DFT results

According to HSE06 hybrid DFT, Mo substituting for V in BaRuV2O8 [P-3m1] (1 in 6) has a density of states within about 0.4 eV of the Fermi energy of 0.082 states/eV per atom, an electron spin polarization in an energy window around E_F of -100 %, a net magnetic moment of the simulation cell (spin only) of 5 μB and a maximum atom-resolved spin moment of 1.090 μB.

At the DFT-LDA level, C14 NbCo2 shows a density of states within about 0.4 eV of the Fermi energy of 1.638 states/eV per atom, an electron spin polarization in an energy window around E_F of -5.94 % and a maximum atom-resolved spin moment of 0.585 μB.

At the vdW-DF2 level, ordered Ta0.9375Nb0.0625 [Cmmm] shows a density of states within about 0.4 eV of the Fermi energy of 1.369 states/eV per atom.

At the DFT (PBEsol) level, a neutral C vacancy (next to 3 Si and 1 W) in WSi2C3 [P3m1] (24-atom cell) shows a density of states within about 0.4 eV of the Fermi energy of 0.375 states/eV per atom.

According to DFT-LDA, Sn-site Cd (7-fold site) in Co3Sn7 [Im-3m] (1 in 28) has a density of states within about 0.4 eV of the Fermi energy of 0.470 states/eV per atom.

According to r2SCAN meta-GGA, a neutral vacancy on the Au sublattice (site 2 of 3) in Ba3Au4 [R-3] (28-atom cell) has a density of states within about 0.4 eV of the Fermi energy of 0.619 states/eV per atom.

At the HSE12s level, Sc4SbS2 [P21/m] shows a density of states within about 0.4 eV of the Fermi energy of 0.424 states/eV per atom.

At the HISS+SOC level, ordered Ba0.5Sr0.5GaAl [P4mm] shows a density of states within about 0.4 eV of the Fermi energy of 0.206 states/eV per atom.

At the BEEF-vdW level, a neutral Ta antisite on the Ti site in Ti2Ta4Nb [P-1] (35-atom cell) shows a density of states within about 0.4 eV of the Fermi energy of 1.429 states/eV per atom.

At the N12 level, a neutral P antisite on the Ti site in TiIrP [Pnma] (24-atom cell) shows a density of states within about 0.4 eV of the Fermi energy of 0.452 states/eV per atom.

According to HSE06 hybrid DFT, YSc2Al [P4mm] has a density of states within about 0.4 eV of the Fermi energy of 0.931 states/eV per atom.

At the r2SCAN-L level, Cu3PtZn [C2/c] shows a density of states within about 0.4 eV of the Fermi energy of 0.321 states/eV per atom.

At the r2SCAN meta-GGA level, neutral interstitial La in LaAu4AgGa2 [R-3m] (32-atom cell) shows a density of states within about 0.4 eV of the Fermi energy of 0.386 states/eV per atom.

At the DFT (PBEsol) level, Cu-site Ag in Cu2NiAsS4 [I-42m] (1 in 8) shows a density of states within about 0.4 eV of the Fermi energy of 0.549 states/eV per atom.

According to optB88-vdW, a neutral vacancy on the Cs sublattice (3-fold site) in Cs2AuCdO [P-1] (30-atom cell) has a density of states within about 0.4 eV of the Fermi energy of 0.165 states/eV per atom.

According to DFT-LDA, BaLaSi2 [P21/m] has a density of states within about 0.4 eV of the Fermi energy of 0.695 states/eV per atom.